Task: estimate the LAK on r2SCAN geometries result for an O atom (bonded to 1 In and 2 Ga; 2.31 Å from the defect) at interstitial H (charge -1; as a hydroxyl; nearest metals Ga at 2.5 Å, In at 2.7 Å, Ga at 2.7 Å, Ga at 2.9 Å and Ga at 2.9 Å) in amorphous In-Ga mixed oxide with a molar In-to-Ga ratio of 1:5 (remark: such values missed their lab check; a learned potential made the glass; metals trap two of the electrons, and in HSE06 such forms are almost never as stable as charge +1).
Answer: ¹⁷O quadrupole coupling constant (C_Q) 5.02 MHz

Task: estimate the optB86b-vdW on r2SCAN geometries result for vacancy-mediated manganese diffusion in Ti<sub>3</sub>SiC<sub>2</sub> (space group P6<sub>3</sub>/mmc) (substitutional on the Si site, paired with V_Si) (remark: the same calculation in r2SCAN missed its lab check).
Answer: activation energy of diffusion at a fixed vacancy concentration 0.82 eV

Q: What does r2SCAN+rVV10//rev-vdW-DF2 give for solid Sc(C5H4SiMe3)3 (C5H4SiMe3 has SMILES C[Si](C)(C)c1cc[cH-]c1) (molecular crystal, space group Pbca, 8 formula units per primitive cell, hypothetical packing copied from the Lu analogue) (remark: the same calculation in rev-vdW-DF2 missed its lab check on differences between like compounds)?
A: The vibrationless sublimation energy Δ<sub>sub</sub>E at 0 K is 149.1 kJ mol⁻¹ and the sublimation enthalpy at 298 K, estimated as the static lattice energy magnitude minus 2RT is 144.1 kJ mol⁻¹.

Task: estimate the DFT (r2SCAN) result for a chromium substitutional on hafnium in HfZrO<sub>4</sub> (hafnium zirconium oxide) (space group Pc) (total magnetization (μB): 1 for q = +1, 2 for q = 0).
Answer: configuration coordinate displacement ΔQ for the +1/0 transition 2.81 amu^½ Å and largest single-atom relaxation between charge states +1 and 0 0.26 Å